DFT results

[DFT (r2SCAN)] LaRu2P2 (space group I4/mmm), (103) surface, ending in Ru over P: surface energy = 1.4 J/m^2
[DFT (r2SCAN)] Rb2TeO3 (space group C2/m), (110) surface, ending in O over Te, Rb and O: surface energy = 0.2 J/m^2
[DFT (r2SCAN)] Ca6InO8 (space group Fm-3m, no. 225), (111) slab, outermost layer half a layer of Ca, subsurface O: surface energy = 1.6 J/m^2
[DFT (r2SCAN)] Ca2Ti3O8 (space group C2/m, no. 12), (31-1) slab, outermost layer 2 O, subsurface Ti: surface energy = 0.7 J/m^2
[r2SCAN+rVV10] BaAuSb (space group P63/mmc, no. 194), (0001) slab, outermost layer half a layer of Ba, subsurface AuSb: surface energy = 0.9 J/m^2
[r2SCAN+rVV10] Cs4PbO4 (space group P21/c, no. 14), (101) slab, outermost layer 2 O, subsurface O: surface energy = 0.4 J/m^2
[r2SCAN+rVV10] Na3InCl6 (space group P-31c, no. 163), (10-11) slab, outermost layer Cl, subsurface Na: surface energy = 0.3 J/m^2
[DFT (r2SCAN)] Sr2Ga2S5 (space group Pbca, no. 61), (001) slab, outermost layer half a layer of Sr, subsurface half a layer of Sr and S: surface energy = 0.7 J/m^2